We ran SG4 on NaScTiPbO6 (R3, no. 146) (remark: doubtful: it includes the strain energy of another functional's geometry) and found that its energy of mixing from NaScPb2O6 and NaScTi2O6 in the R3 structure is 7.831 meV/atom.